Relaxed structures from a DFT study of these cases:
- Si on N's site with added H near the interface of Si3N4 on the polar faces of GaN
- Si on N's site near the interface of Si3N4 on the polar faces of GaN

They can include metastable forms and reference structures, such as a clean host or a free molecule. Learned potentials proposed many of the starting structures, and made any amorphous part.

A periodic cell (Ga75H22N145Si51, charge +1, net moment 1 μB), relaxed in HSE06:
293
Lattice="11.4786 0 0 -0.4415 11.4701 0 -0.2932 -0.2245 23.9293" pbc="T T T"
H 7.191 10.267 0.003
N 10.159 1.226 0.408
N 0.026 6.623 0.531
N 9.186 4.404 0.673
N 1.685 0.427 0.832
N 6.987 1.959 0.795
N 3.834 2.709 0.829
N 0.757 3.563 0.823
N 6.131 4.977 0.762
N 2.166 8.843 0.818
N 10.534 9.626 0.761
N 4.301 11.079 0.76
N 3.049 5.769 0.882
N 8.3 7.346 0.911
N 5.261 8.066 0.89
N 7.403 10.385 0.983
Ga 8.733 2.495 1.22
Ga 0.399 1.674 1.326
Ga 10.127 7.829 1.325
Ga 9.217 10.964 1.266
Ga 6.524 0.264 1.425
Ga 3.374 0.894 1.432
Ga 5.686 3.166 1.395
Ga 10.95 4.871 1.411
Ga 4.747 6.252 1.413
Ga 1.772 7.02 1.362
Ga 0.841 10.174 1.353
Ga 2.577 4.074 1.458
Ga 7.845 5.555 1.453
Ga 3.915 9.328 1.475
Ga 6.996 8.598 1.551
N 8.786 2.501 3.239
N 0.349 1.738 3.304
N 10.961 4.831 3.337
N 10.097 7.834 3.287
N 0.818 10.114 3.328
N 9.203 10.936 3.25
N 6.52 0.185 3.378
N 3.473 0.938 3.383
N 5.646 3.251 3.357
N 2.562 3.989 3.401
N 7.87 5.546 3.378
N 4.803 6.305 3.385
N 1.672 7.075 3.353
N 3.906 9.35 3.397
N 7 8.591 3.458
Ga 1.677 0.449 3.939
Ga 10.084 1.236 3.938
Ga 7.005 1.984 3.93
Ga 10.522 9.642 3.898
Ga 3.894 2.721 4.013
Ga 0.794 3.5 3.979
Ga 9.203 4.254 3.961
Ga 6.093 5.017 4.005
Ga 3.01 5.794 3.972
Ga -0.075 6.604 4.025
Ga 8.36 7.327 4.019
Ga 5.222 8.07 4.048
Ga 2.118 8.847 3.992
Ga 7.44 10.415 3.963
Ga 4.334 11.144 4.035
N 10.52 9.663 5.84
N 1.684 0.459 5.919
N 10.085 1.23 5.903
N 6.995 1.965 5.908
N 0.796 3.497 5.937
N 9.201 4.25 5.914
N 6.1 5.013 5.949
N 2.996 5.793 5.946
N 2.122 8.855 5.948
N 7.43 10.393 5.917
N 3.889 2.725 5.969
N -0.107 6.593 5.997
N 8.36 7.332 5.981
N 5.218 8.077 5.99
N 4.328 11.137 5.983
Ga 7.874 5.52 6.536
Ga 0.806 10.151 6.506
Ga 9.191 10.922 6.476
Ga 6.545 0.188 6.571
Ga 3.437 0.945 6.602
Ga 0.368 1.714 6.594
Ga 8.747 2.469 6.561
Ga 5.663 3.218 6.572
Ga 2.561 4.005 6.585
Ga 10.958 4.764 6.57
Ga 4.766 6.276 6.582
Ga 1.687 7.074 6.586
Ga 7.001 8.605 6.552
Ga 3.881 9.352 6.6
Ga 10.099 7.935 6.678
N 9.258 10.837 8.444
N 6.551 0.136 8.534
N 8.748 2.413 8.519
N 5.646 3.174 8.527
N 2.559 3.987 8.549
N 10.973 4.677 8.521
N 7.842 5.45 8.472
N 4.756 6.25 8.533
N 1.636 7.069 8.54
N 7.034 8.562 8.502
N 3.848 9.317 8.549
N 0.683 10.105 8.506
N 3.42 0.904 8.565
N 0.378 1.666 8.578
Si 10.476 9.602 8.789
Ga 9.187 4.212 9.121
Ga 6.084 4.955 9.141
Ga -0.12 6.471 9.116
Ga 8.33 7.208 9.069
Ga 5.225 8.039 9.114
Ga 10.085 1.164 9.188
Ga 6.98 1.923 9.182
Ga 3.875 2.703 9.194
Ga 0.833 3.438 9.236
Ga 2.978 5.772 9.195
Ga 2.069 8.838 9.233
Ga 7.453 10.347 9.166
Ga 4.317 11.1 9.174
Ga 1.68 0.388 9.281
N 10.352 9.319 10.48
H -0.273 9.732 10.842
N -0.019 6.51 11.041
N 8.289 7.273 10.983
N 5.262 7.999 11.043
N 10.038 1.15 11.122
N 3.887 2.735 11.146
N 9.201 4.275 11.051
N 6.127 4.938 11.091
N 2.999 5.778 11.144
N 7.367 10.377 11.118
N 4.278 11.066 11.118
N 6.983 1.931 11.151
N 0.832 3.44 11.235
N 2.167 8.83 11.197
N 1.733 0.364 11.254
Ga 10.062 7.719 11.493
Ga 10.974 4.761 11.65
Ga 8.769 2.495 11.721
Ga 7.852 5.539 11.703
Ga 4.801 6.218 11.694
Ga 7.005 8.561 11.658
Ga 3.975 9.237 11.721
Ga 6.454 0.147 11.753
Ga 3.491 0.955 11.838
Ga 0.337 1.606 11.844
Ga 5.651 3.184 11.76
Ga 1.693 7.052 11.813
Ga 2.598 4.017 11.914
Ga 9.039 10.923 11.94
Ga 1.188 10.12 12.342
H 3.695 1.155 13.437
H 0.183 1.484 13.395
Ga 10.526 9.783 13.4
N 10.067 7.86 13.525
N 6.041 0.105 13.594
N 8.893 2.995 13.558
N 10.84 5.209 13.583
N 8.168 5.82 13.605
N 5.071 6.069 13.585
N 7.019 8.273 13.551
N 1.444 7.228 13.749
N 4.174 8.61 13.728
N 5.529 3.158 13.833
N 2.94 4.299 13.793
H 0.016 4.544 14.032
N 8.845 0.224 14.105
H 6.504 3.378 14.058
Si 9.186 4.592 14.078
Si 8.418 7.448 14.109
H 4.367 9.557 14.087
Si 5.566 7.567 14.183
N 2.046 9.914 14.175
Si 4.551 4.65 14.348
Si -0.139 6.822 14.252
H 0.466 2.658 14.439
Si 2.552 8.317 14.547
H 9.157 11.184 14.547
Si 5.485 1.414 14.616
Si 7.291 -0.138 14.722
Si 8.719 1.848 14.817
N 0.574 3.39 15.145
Si 2.194 3.913 15.269
Si 1.14 10.62 15.337
N 7.108 1.53 15.387
N 1.554 0.826 15.533
N 10.821 10.551 15.532
N 9.229 4.308 15.74
N 3.406 2.753 15.841
N 8.522 7.936 15.796
N 10.102 1.84 15.908
N 5.76 7.64 15.9
N 6.55 10.211 15.937
N 4.619 0.467 15.964
N -0.382 6.79 15.983
N 4.701 4.85 16.081
Si -0.095 0.775 16.195
Si 10.649 3.447 16.176
N 2.88 7.969 16.224
Si 3.035 1.214 16.334
H 9.044 5.065 16.384
N 1.951 5.256 16.393
Si 7.066 8.634 16.415
Si 9.812 7.576 16.875
Si 4.46 7.905 16.933
Si 4.55 3.37 17.005
N 1.36 10.023 16.962
Si 5.251 10.875 16.956
H 6.382 2.058 17.061
Si 3.447 5.42 17.198
Si 0.501 5.749 17.15
Si -0.316 10.15 17.247
N 11.085 4.223 17.605
Si 2.57 9.115 17.644
N 4.285 9.55 17.556
N 5.682 2.371 17.746
H 6.821 6.032 17.827
N -0.18 0.261 17.892
N 2.549 1.404 17.947
N 10.316 8.903 17.895
N 9.402 6.424 18.057
N 4.117 6.683 18.123
N 7.114 8.773 18.132
N 6.851 0.131 18.182
N 3.493 4.029 18.2
H 2.021 0.653 18.36
H 8.789 2.138 18.583
N 0.613 6.753 18.573
Si 7.936 5.981 18.785
Si 7.376 10.367 18.868
Si 2.678 2.764 18.956
Si 10.079 3.887 19.047
N 9.68 2.2 19.067
Si 5.914 1.288 19.161
N 8.371 4.42 19.336
Si 10.379 0.67 19.364
Si 10.574 6.512 19.353
N 2.14 8.819 19.353
N 8.993 10.666 19.464
Si 10.119 9.295 19.605
Si 6.517 8.125 19.704
Si 4.298 6.269 19.839
N 4.982 -0.063 19.944
Si 1.61 7.254 19.948
N 1.302 3.042 19.971
N 3.822 2.304 20.124
N 10.94 4.985 20.065
N 5.441 4.896 20.186
N 7.511 6.856 20.227
N 2.573 5.856 20.273
N 9.901 7.775 20.285
N 4.916 7.923 20.273
N 6.65 9.753 20.3
N 6.411 2.477 20.379
Si 7.121 4.045 20.439
N 2.146 0.318 20.494
N -0.013 9.892 20.54
Si 1.132 4.663 20.617
Si 1.734 10.06 20.569
Si 3.778 0.737 20.791
Si 4.911 3.359 20.77
Si 4.793 9.739 20.792
Si 1.136 1.601 21.042
N 10.996 0.936 21.092
H -0.375 10.707 21.052
N 0.693 7.361 21.543
Si 8.702 7.373 21.45
H 0.145 8.218 21.484
N 3.151 9.885 21.66
Si 7.272 10.094 21.899
N 8.374 0.281 22.114
N 7.369 4.307 22.172
N 0.774 4.831 22.319
N 9.549 6.029 22.346
N 8.213 8.744 22.298
H 7.567 0.833 22.42
N 4.521 3.632 22.42
N 5.541 10.152 22.385
N 4.076 0.937 22.466
Si 9.809 1.256 22.469
N 1.674 2.298 22.529
N 10.124 3.031 22.501
H 5.492 6.117 22.565
Si -0.169 6.232 22.639
Si 8.974 4.397 22.828
Si 5.79 4.72 22.941
Si 4.059 10.827 22.942
Si 3.426 2.402 23.038
Si 0.378 3.35 23.031
H 1.934 8.604 23.728
H 10.168 9.376 23.672
H 7.95 7.27 23.831
H 5.01 7.886 23.802

A periodic cell (Ga75H22N145Si51), relaxed in HSE06:
293
Lattice="11.4786 0 0 -0.4415 11.4701 0 -0.2932 -0.2245 23.9293" pbc="T T T"
N 10.16 1.236 0.401
N 0.029 6.631 0.528
N 9.188 4.413 0.672
N 10.537 9.636 0.748
N 1.69 0.44 0.813
N 6.988 1.966 0.789
N 3.836 2.718 0.829
N 0.758 3.573 0.822
N 6.134 4.984 0.764
N 2.173 8.847 0.809
N 4.303 11.085 0.761
N 3.052 5.778 0.876
N 8.302 7.355 0.905
N 5.265 8.071 0.892
N 7.398 10.39 0.972
Ga 8.732 2.506 1.226
Ga 0.403 1.681 1.326
Ga 10.13 7.84 1.322
Ga 0.851 10.184 1.336
Ga 9.213 10.973 1.251
Ga 6.527 0.272 1.431
Ga 3.376 0.902 1.433
Ga 5.69 3.174 1.401
Ga 10.952 4.882 1.416
Ga 4.747 6.259 1.422
Ga 1.775 7.028 1.368
Ga 2.58 4.085 1.463
Ga 7.848 5.566 1.46
Ga 3.919 9.333 1.48
Ga 7 8.604 1.555
N 8.786 2.517 3.236
N 9.197 10.958 3.223
N 0.354 1.75 3.297
N 10.962 4.847 3.338
N 10.102 7.851 3.274
N 0.838 10.128 3.301
N 6.522 0.195 3.378
N 3.479 0.95 3.38
N 5.649 3.262 3.358
N 2.565 4.002 3.402
N 7.873 5.561 3.38
N 4.803 6.314 3.39
N 1.671 7.084 3.353
N 3.912 9.355 3.398
N 7.006 8.598 3.457
Ga 1.681 0.459 3.939
Ga 10.086 1.25 3.933
Ga 7.006 1.993 3.938
Ga 10.531 9.671 3.864
Ga 3.896 2.733 4.019
Ga 0.794 3.513 3.985
Ga 9.204 4.269 3.971
Ga 6.097 5.029 4.016
Ga 3.007 5.807 3.987
Ga -0.079 6.623 4.041
Ga 8.373 7.342 4.036
Ga 2.12 8.855 3.996
Ga 7.445 10.422 3.965
Ga 4.336 11.151 4.04
Ga 5.231 8.078 4.061
N 10.537 9.73 5.768
N 1.694 0.479 5.911
N 10.086 1.255 5.891
N 6.994 1.97 5.908
N 0.795 3.514 5.935
N 9.199 4.262 5.914
N 2.123 8.861 5.948
N 7.434 10.396 5.914
N 3.891 2.736 5.97
N 6.101 5.024 5.953
N 2.989 5.807 5.955
N -0.122 6.618 6.003
N 8.386 7.347 5.987
N 5.229 8.081 5.998
N 4.329 11.14 5.983
Ga 0.807 10.169 6.498
Ga 9.199 10.941 6.46
Ga 6.548 0.187 6.572
Ga 3.442 0.953 6.607
Ga 0.371 1.728 6.593
Ga 8.747 2.482 6.564
Ga 5.666 3.227 6.582
Ga 2.559 4.014 6.593
Ga 10.953 4.783 6.588
Ga 7.88 5.538 6.558
Ga 4.762 6.281 6.595
Ga 1.664 7.083 6.612
Ga 7.024 8.598 6.576
Ga 3.884 9.351 6.608
Ga 10.121 8.03 6.706
N 9.256 10.862 8.425
N 6.55 0.118 8.53
N 8.739 2.398 8.516
N 5.638 3.158 8.533
N 10.967 4.631 8.526
N 7.813 5.407 8.481
N 4.735 6.243 8.542
N 7.091 8.513 8.516
N 0.697 10.122 8.5
N 3.425 0.9 8.568
N 0.388 1.659 8.573
N 2.557 3.984 8.554
N 1.561 7.059 8.558
N 3.856 9.297 8.555
Si 10.469 9.587 8.705
Ga 9.176 4.191 9.122
Ga 6.072 4.947 9.145
Ga -0.303 6.486 9.121
Ga 8.494 7.126 9.09
Ga 5.262 8.021 9.112
Ga 7.463 10.316 9.14
Ga 10.089 1.163 9.17
Ga 6.978 1.906 9.181
Ga 3.87 2.7 9.196
Ga 0.827 3.435 9.234
Ga 2.933 5.784 9.196
Ga 2.052 8.82 9.22
Ga 4.317 11.085 9.172
Ga 1.682 0.38 9.279
N 10.33 9.328 10.438
H -0.246 9.666 10.758
N 8.268 7.254 11.02
N 5.256 7.988 11.046
N 10.048 1.137 11.106
N 9.196 4.256 11.061
N 6.118 4.924 11.1
N 2.992 5.772 11.148
N -0.019 6.501 11.068
N 7.369 10.354 11.094
N 4.284 11.056 11.119
N 6.986 1.915 11.154
N 3.884 2.726 11.152
N 0.829 3.431 11.241
N 2.157 8.824 11.194
N 1.74 0.36 11.262
Ga 10.05 7.707 11.471
Ga 6.471 0.125 11.748
Ga 8.775 2.472 11.728
Ga 10.97 4.757 11.652
Ga 7.844 5.524 11.713
Ga 4.794 6.209 11.691
Ga 7.001 8.543 11.654
Ga 3.967 9.226 11.706
Ga 3.5 0.945 11.835
Ga 0.337 1.6 11.843
Ga 5.652 3.171 11.757
Ga 1.68 7.043 11.811
Ga 9.089 10.855 11.818
Ga 2.593 4.012 11.911
Ga 1.178 10.114 12.333
H 3.738 1.153 13.444
H 0.176 1.477 13.396
Ga 10.511 9.77 13.376
N 10.058 7.856 13.533
N 6.052 0.08 13.591
N 8.896 2.979 13.571
N 10.831 5.202 13.595
N 8.155 5.806 13.624
N 5.064 6.063 13.588
N 7.011 8.271 13.561
N 4.166 8.602 13.73
N 5.528 3.147 13.834
N 2.938 4.289 13.796
N 1.44 7.223 13.757
H 0.011 4.542 14.039
N 8.855 0.208 14.143
H 6.502 3.366 14.062
Si 9.18 4.581 14.086
Si 8.411 7.439 14.107
H 4.362 9.552 14.078
Si -0.147 6.819 14.249
Si 5.56 7.562 14.183
N 2.037 9.911 14.176
Si 4.55 4.641 14.345
H 0.46 2.657 14.443
Si 2.544 8.315 14.545
Si 5.482 1.394 14.597
H 9.176 11.16 14.553
Si 6.858 11.318 14.724
Si 8.72 1.827 14.826
N 0.572 3.384 15.154
Si 2.191 3.909 15.27
Si 1.131 10.616 15.336
N 7.1 1.517 15.384
N 1.551 0.823 15.537
N 10.817 10.553 15.542
N 3.4 2.75 15.848
N 9.226 4.305 15.751
N 8.516 7.928 15.801
N 10.1 1.84 15.928
N 5.753 7.632 15.904
N 6.543 10.202 15.944
N 4.614 0.459 15.962
N -0.383 6.79 15.987
N 4.701 4.844 16.082
Si -0.096 0.775 16.201
Si 10.646 3.446 16.181
N 2.875 7.97 16.228
Si 3.034 1.209 16.334
H 9.048 5.071 16.384
N 1.951 5.253 16.396
Si 7.061 8.627 16.414
Si 9.809 7.575 16.874
Si 4.455 7.904 16.933
Si 4.548 3.365 17.003
N 1.358 10.025 16.966
Si 5.247 10.872 16.953
H 6.373 2.045 17.05
Si 0.501 5.751 17.149
Si 3.449 5.415 17.197
Si -0.317 10.152 17.25
N 11.087 4.224 17.61
Si 2.568 9.115 17.643
N 4.282 9.548 17.563
N 5.682 2.365 17.743
H 6.82 6.033 17.831
N -0.177 0.262 17.903
N 10.315 8.903 17.898
N 2.552 1.399 17.951
N 9.403 6.426 18.062
N 4.115 6.68 18.124
N 7.113 8.77 18.135
N 6.851 0.129 18.182
N 3.497 4.027 18.204
H 2.02 0.651 18.363
H 8.798 2.139 18.571
N 0.615 6.754 18.576
Si 7.937 5.982 18.787
Si 7.375 10.365 18.866
Si 2.678 2.763 18.956
Si 10.08 3.889 19.048
N 9.679 2.201 19.073
Si 5.917 1.287 19.158
N 8.371 4.421 19.338
Si 10.379 0.671 19.368
Si 10.575 6.514 19.354
N 2.14 8.821 19.356
N 8.991 10.667 19.468
Si 10.119 9.297 19.605
Si 6.517 8.126 19.706
Si 4.297 6.269 19.838
N 4.982 -0.059 19.945
Si 1.61 7.256 19.948
N 1.3 3.044 19.97
N 3.816 2.308 20.131
N 10.939 4.987 20.067
N 5.442 4.898 20.186
N 7.511 6.858 20.231
N 2.573 5.858 20.275
N 9.903 7.777 20.287
N 4.915 7.924 20.275
N 6.648 9.754 20.3
N 6.41 2.479 20.376
Si 7.122 4.046 20.44
N 2.146 0.32 20.498
N -0.014 9.895 20.542
Si 1.131 4.665 20.617
Si 1.734 10.062 20.57
Si 3.778 0.74 20.793
Si 4.91 3.362 20.77
Si 4.794 9.742 20.792
Si 1.136 1.605 21.044
N 10.997 0.939 21.095
H -0.376 10.708 21.056
N 0.695 7.365 21.544
Si 8.704 7.376 21.45
H 0.148 8.222 21.485
N 3.152 9.889 21.66
Si 7.274 10.099 21.898
N 8.375 0.286 22.114
N 7.371 4.309 22.173
N 0.775 4.836 22.318
N 9.551 6.033 22.345
N 8.215 8.749 22.294
H 7.572 0.829 22.445
N 4.525 3.636 22.42
N 5.542 10.157 22.384
N 4.078 0.941 22.467
Si 9.81 1.264 22.472
N 1.676 2.307 22.527
N 10.126 3.039 22.498
H 5.497 6.119 22.563
Si -0.166 6.238 22.642
Si 8.976 4.403 22.83
Si 5.793 4.723 22.945
Si 4.06 10.831 22.945
Si 3.428 2.408 23.04
Si 0.38 3.357 23.033
H 1.951 8.599 23.72
H 10.169 9.382 23.659
H 7.948 7.277 23.826
H 5.011 7.888 23.804
H 6.873 10.043 23.927

A periodic cell (Ga75H22N145Si51), relaxed in HSE06:
293
Lattice="11.4786 0 0 -0.4415 11.4701 0 -0.2932 -0.2245 23.9293" pbc="T T T"
H 7.168 10.336 0
N 10.155 1.238 0.427
N 0.023 6.628 0.527
N 9.177 4.401 0.666
N 6.12 4.98 0.748
N 1.681 0.439 0.833
N 6.986 1.966 0.807
N 3.833 2.714 0.83
N 0.758 3.561 0.82
N 2.16 8.858 0.806
N 10.526 9.639 0.766
N 4.296 11.09 0.774
N 3.05 5.772 0.86
N 8.289 7.358 0.911
N 5.242 8.079 0.878
N 7.394 10.412 0.98
Ga 8.73 2.5 1.245
Ga 0.396 1.679 1.349
Ga 1.781 7.031 1.34
Ga 10.123 7.841 1.324
Ga 9.208 10.98 1.276
Ga 3.367 0.903 1.446
Ga 5.683 3.173 1.401
Ga 10.943 4.865 1.39
Ga 7.835 5.554 1.428
Ga 4.742 6.26 1.403
Ga 0.837 10.186 1.356
Ga 6.516 0.278 1.454
Ga 2.575 4.083 1.455
Ga 6.976 8.625 1.522
Ga 3.9 9.34 1.487
N 0.346 1.737 3.325
N 8.786 2.508 3.263
N 10.957 4.813 3.304
N 7.858 5.533 3.344
N 1.695 7.092 3.323
N 10.09 7.846 3.293
N 0.816 10.128 3.325
N 9.192 10.959 3.251
N 6.519 0.198 3.403
N 3.466 0.947 3.397
N 5.642 3.257 3.36
N 2.561 4 3.397
N 4.805 6.317 3.372
N 6.971 8.628 3.426
N 3.887 9.366 3.406
Ga -0.042 6.575 3.949
Ga 8.298 7.326 3.933
Ga 10.518 9.688 3.894
Ga 1.675 0.45 3.977
Ga 10.081 1.242 3.982
Ga 7.003 1.998 3.955
Ga 3.891 2.732 4.021
Ga 0.797 3.502 3.989
Ga 9.204 4.269 3.967
Ga 6.087 5.025 4.005
Ga 3.016 5.804 3.973
Ga 5.206 8.086 4.045
Ga 2.099 8.861 4.018
Ga 7.446 10.431 3.994
Ga 4.331 11.156 4.056
N 10.505 9.701 5.829
N 10.087 1.235 5.948
N 7.003 1.984 5.928
N 0.81 3.502 5.944
N 9.212 4.281 5.923
N 6.098 5.024 5.944
N 3.011 5.8 5.939
N -0.064 6.544 5.883
N 8.262 7.328 5.868
N 1.684 0.457 5.951
N 3.896 2.738 5.97
N 5.195 8.096 5.978
N 2.092 8.87 5.973
N 7.45 10.415 5.952
N 4.334 11.152 6
Ga 10.051 7.867 6.262
Ga 7.866 5.539 6.541
Ga 6.553 0.206 6.601
Ga 3.442 0.963 6.619
Ga 0.378 1.728 6.622
Ga 8.758 2.5 6.585
Ga 5.665 3.236 6.584
Ga 2.575 4.018 6.599
Ga 10.982 4.777 6.59
Ga 4.774 6.295 6.592
Ga 1.693 7.071 6.6
Ga 6.968 8.635 6.56
Ga 3.861 9.368 6.615
Ga 0.778 10.164 6.625
Ga 9.212 10.923 6.614
H -0.375 8.346 7.61
N 8.748 2.538 8.537
N 5.664 3.212 8.536
N 11.039 4.673 8.544
N 7.825 5.5 8.479
N 4.82 6.277 8.543
N 1.811 7.046 8.547
N 6.879 8.668 8.505
N 6.552 0.192 8.565
N 3.48 0.978 8.574
N 0.408 1.7 8.601
N 2.6 4.002 8.564
N 3.841 9.365 8.556
N 0.854 10.223 8.613
N 9.199 11.012 8.579
Si 10.159 7.939 8.682
Ga 9.223 4.325 9.138
Ga 8.05 7.289 9.109
Ga 5.156 8.094 9.148
Ga 10.078 1.302 9.204
Ga 7.001 1.975 9.188
Ga 3.918 2.741 9.222
Ga 6.108 4.969 9.164
Ga 3.076 5.771 9.213
Ga 2.09 8.853 9.244
Ga 7.461 10.405 9.198
Ga 4.326 11.134 9.178
Ga 1.766 0.474 9.299
Ga 0.874 3.452 9.259
Ga 0.139 6.381 9.261
Ga 10.599 9.978 9.5
N 8.341 7.372 11.026
N 9.222 4.347 11.066
N 6.164 4.976 11.116
N 5.251 8.044 11.086
N 4.295 11.085 11.12
N 10.073 1.261 11.151
N 7.006 1.96 11.16
N 3.921 2.755 11.18
N 3.042 5.789 11.162
N 0.015 6.567 11.173
N 2.143 8.828 11.21
N 7.455 10.398 11.175
N 1.755 0.435 11.29
N 0.856 3.503 11.259
N 10.583 9.831 11.493
Ga 6.491 0.154 11.72
Ga 8.78 2.576 11.71
Ga 10.985 4.822 11.722
Ga 7.894 5.619 11.733
Ga 4.828 6.244 11.721
Ga 10.134 7.907 11.704
Ga 7.008 8.595 11.716
Ga 5.686 3.215 11.79
Ga 3.935 9.276 11.761
Ga 3.524 0.967 11.871
Ga 0.37 1.697 11.87
Ga 2.627 4.043 11.936
Ga 1.727 7.037 11.877
Ga 9.121 11.044 11.958
Ga 0.97 10.123 12.088
H 0.206 1.5 13.412
H 3.815 1.133 13.464
N 6.119 0.006 13.555
N 8.941 2.952 13.567
N 10.801 5.176 13.639
N 8.091 5.768 13.649
N 5.032 6.087 13.616
N 10.006 7.793 13.615
N 6.993 8.269 13.602
N 2.957 4.273 13.814
N 1.419 7.128 13.787
N 4.072 8.665 13.761
N 5.584 3.128 13.879
N 9.028 0.008 13.969
N 1.608 9.817 13.999
H 6.553 3.377 14.108
H -0.019 4.515 14.077
Si 9.154 4.567 14.109
H 4.281 9.6 14.141
Si 8.415 7.411 14.151
Si 5.508 7.596 14.206
Si -0.211 6.827 14.274
Si 4.561 4.638 14.37
H 0.465 2.64 14.487
Si 2.403 8.332 14.515
H 9.327 10.983 14.517
Si 5.591 1.329 14.579
Si 6.959 11.187 14.64
Si 8.832 1.725 14.737
N 0.567 3.38 15.184
N 7.25 1.376 15.299
Si 2.187 3.904 15.286
Si 0.915 10.593 15.281
N 1.532 0.8 15.521
N 10.689 10.639 15.69
N 9.201 4.307 15.773
N 4.661 0.454 15.91
N 10.106 1.829 15.922
N 3.38 2.734 15.854
N 5.704 7.641 15.917
N 8.48 7.86 15.857
N 6.593 10.171 15.935
N -0.387 6.782 16.023
N 4.709 4.826 16.1
Si 10.621 3.45 16.191
N 2.819 8.035 16.199
Si -0.09 0.799 16.29
Si 3.032 1.173 16.29
H 9.049 5.094 16.388
N 1.955 5.249 16.414
Si 7.048 8.584 16.441
Si 9.812 7.58 16.903
Si 4.393 7.924 16.919
N 1.301 10.025 16.918
Si 5.279 10.862 16.927
Si 4.54 3.335 16.992
H 6.412 2.038 17.064
Si 3.451 5.39 17.213
Si 0.497 5.748 17.162
Si -0.353 10.193 17.312
N 4.259 9.573 17.54
N 11.075 4.212 17.625
Si 2.525 9.159 17.615
N 5.691 2.344 17.722
H 6.816 6.045 17.843
N 2.595 1.352 17.931
N 10.309 8.909 17.944
N -0.136 0.311 18.011
N 9.404 6.429 18.094
N 4.077 6.691 18.112
N 6.852 0.116 18.179
N 3.505 3.998 18.21
N 7.093 8.763 18.156
H 2.045 0.613 18.341
N 0.608 6.744 18.593
H 8.74 2.142 18.689
Si 7.934 5.988 18.799
Si 2.679 2.725 18.941
Si 7.373 10.356 18.88
N 9.655 2.206 19.122
Si 10.066 3.888 19.058
Si 5.907 1.271 19.154
N 8.36 4.423 19.342
N 2.119 8.839 19.343
Si 10.369 0.682 19.422
Si 10.572 6.511 19.378
N 8.982 10.669 19.5
Si 10.112 9.294 19.643
Si 6.506 8.12 19.719
Si 4.283 6.271 19.83
Si 1.608 7.26 19.942
N 4.984 -0.074 19.954
N 1.306 3.027 19.965
N 3.823 2.283 20.118
N 10.936 4.977 20.08
N 5.431 4.897 20.178
N 7.5 6.854 20.248
N 2.57 5.856 20.273
N 9.899 7.771 20.32
N 4.901 7.92 20.275
N 6.643 9.748 20.316
N 6.402 2.475 20.363
Si 7.111 4.042 20.434
N 2.144 0.313 20.503
Si 1.132 4.654 20.611
N -0.021 9.884 20.591
Si 1.724 10.058 20.579
Si 3.778 0.724 20.798
Si 4.9 3.356 20.755
Si 4.788 9.736 20.801
Si 1.137 1.596 21.048
N 10.996 0.93 21.135
H -0.377 10.7 21.103
N 0.698 7.357 21.548
Si 8.693 7.367 21.466
H 0.155 8.218 21.499
N 3.146 9.883 21.67
Si 7.269 10.087 21.912
N 8.373 0.275 22.141
N 7.361 4.299 22.169
N 0.776 4.825 22.318
N 8.203 8.736 22.319
N 4.514 3.628 22.407
N 9.543 6.02 22.353
N 5.535 10.146 22.399
H 7.57 0.817 22.474
N 4.077 0.935 22.472
Si 9.808 1.257 22.495
N 1.678 2.299 22.529
N 10.122 3.03 22.508
H 5.484 6.115 22.553
Si -0.17 6.227 22.634
Si 8.968 4.39 22.824
Si 5.78 4.717 22.929
Si 3.425 2.401 23.039
Si 0.38 3.346 23.03
Si 4.056 10.826 22.954
H 1.936 8.634 23.717
H 10.159 9.392 23.677
H 7.948 7.293 23.831
H 4.974 7.905 23.79
